Calculated properties

H3PO4 attack on a Si(OH)3-OSi(OH)3 cluster representing SiO2 with Si–O bond rupture in aqueous medium, 6 further explicit waters, etchant at 1 mol/L, associative path / ωB97M-V/SMD//B3LYP-D4 (remark: this method missed its lab check; the change with temperature is unreliable) / Gibbs free energy barrier at 80 °C (largest rise from the reactants or any preceding minimum): 82.4 kJ mol⁻¹ / log10 of the Eyring rate constant per bond (s⁻¹) at 80 °C and 1 M etchant: 0.7 / Gibbs free energy barrier at 160 °C (largest rise from the reactants or any preceding minimum): 102.5 kJ mol⁻¹ / log10 of the Eyring rate constant per bond (s⁻¹) at 160 °C and 1 M etchant: 0.6
oxygen vacancy in amorphous indium–gallium–zinc oxide (In:Ga:Zn atomic ratio 2:1:1), mean over 6 sites with 3 In + 1 Zn around the O site / DFT-HSE06 (remark: a learned potential made the glass; not checked against measurements; the RPA puts such levels lower in energy; some of its traps are shallow in r2SCAN, and may ionise in a larger cell) / Ec − ε(2+/0): -0.37 eV
the gas-phase protolysis MoO2F2 + H2O2 → MoO2(OOH)F + HF / ωB97X-D3(BJ) / Mo-O bond length in the first product (bond formed by the reaction): 1.92 angstrom / BO_Mayer(Mo–O) of the new bond in product 1: 1.04 / Hirshfeld charge of Mo in the first product: 1.01 e / H-F bond length in the second product (bond formed by the reaction): 0.93 angstrom / second-product Mayer bond order for the newly created H–F bond: 0.97
Al(CH3)I2 adsorbed on Al/Cu-terminated η2-CuAl(001) (axes b < c < a) / r²SCAN+rVV10//rev-vdW-DF2 (remark: the same calculation in rev-vdW-DF2 missed its lab check on binding energies) / adsorption free energy in the harmonic approximation at 200 °C and 10 Pa: -1.01 eV / adsorption free energy in the harmonic approximation at 300 °C and 10 Pa: -0.73 eV / adsorption free energy in the harmonic approximation at 400 °C and 10 Pa: -0.46 eV
pristine NiAl(110), ordered monolayer of the carboxylic acid C7HF5O2 (R-COOH → RCOO* + ½ H2, R = pentafluorophenyl), 2.89 molecules per nm², 1 per cell / BEEF-vdW on rev-vdW-DF2 geometries (remark: this kind of calculation missed its lab check; such changes were mostly too negative) / work function change upon coating: -0.21 eV
am-In2O3, In atom (neighbours O at 2.11, 2.14, 2.14, 2.19 and 2.35 Å; nearest metal In at 3.09 Å; 2.5 Å from the defect) at an O vacancy holding one H (charge 0; as H on metal; the missing O was bonded to 4 In; nearest metals In at 2.4 Å, In at 2.5 Å, In at 2.5 Å, In at 2.5 Å and In at 2.6 Å) / HSE06 on r²SCAN geometries (remark: a learned potential made the glass; it may ionize in a larger cell; this form is never the stable one in HSE06) / s contribution to the local spin moment in the PAW sphere: 0.019 electrons / α minus β p-electron population in the atom's PAW sphere: 0.020 electrons / on-site d spin population (PAW sphere): 0.010 electrons
ordered Hf0.5Zr0.5O2 in Pc, no. 7, Hf-site Ti paired with Hf-site Sc, polar orthorhombic phase, Hf and Zr in alternate (001) planes, charge 0, spin 1/2, about C1 symmetry, nucleus: Hf with 7 O at 2.02 to 2.41 Å, 4.68 Å from the atom with the most spin / PBEsol on HSE06 geometries (remark: a lower, rearranged state exists) / net spin within the atom's Voronoi cell: 0.001 electrons
amorphous GeSe2, one Xe atom, at one cell's lowest site, centred 3.24 Å from the nearest atom of the undisturbed glass, closest contact Xe to Se 3.78 Å / rev-vdW-DF2 on r²SCAN+rVV10 geometries (remark: not checked against measurements; a learned potential made the glass) / solution energy (relative to the free gas, negative if bound): -0.19 eV
isolated-molecule (gas-phase) reaction Hf(N(CH3)2)4 + CH3OH → Hf(N(CH3)2)3(CH3O) + HN(CH3)2 / PBE0-D3(BJ)//ωB97X-D3(BJ) (remark: the same calculation in ωB97M-V missed its lab check on activation energies) / ΔH‡(298 K) relative to separated reactants on the singlet surface: -41.6 kJ mol⁻¹
periclase (MgO), O self-interstitial, net spin 0 μB at charge 0 and 1 μB at charge -1 / DD-r²SCAN + one-dimensional multiphonon theory with HSE06 coupling (remark: a lower electronic state was found; one charge is never the lowest (negative U); from an extrapolated curve; other routes probably dominate; such values missed their lab check badly, and real capture can be far faster) / direct multiphonon electron capture cross-section at 300 K, charge state 0: 1.2e-21 cm²
Re in P63/mmc, free-standing 0.42 nm thick (10-11) film, 4 atomic layers, both faces Re-terminated and cut 0.35 Å above the next layer, 300 K, current along [1-210] / PBEsol + non-self-consistent spin-orbit coupling on rescaled r²SCAN geometries (remark: not checked against measurements; very sensitive to the Fermi level) / ballistic conductance per unit width for a Fermi level shift of -0.2 eV: 8.08 G₀/nm / ballistic conductance per unit width for a Fermi level shift of -0.1 eV: 7.78 G₀/nm / ballistic conductance per unit width for a Fermi level shift of +0.1 eV: 6.21 G₀/nm / ballistic conductance per unit width for a Fermi level shift of +0.2 eV: 7.75 G₀/nm
single Pb atom on free-standing monolayer 1H-MoSe2 with one Se of the top layer substituted by O / HSE06+rVV10 on r²SCAN+rVV10 geometries (remark: not checked against measurements; assumes that the spin changes freely) / through-layer migration barrier for an atom landing on the upper face, relative to its landing site: 4.67 eV / through-layer migration barrier for an atom landing on the lower face, relative to its landing site: 4.31 eV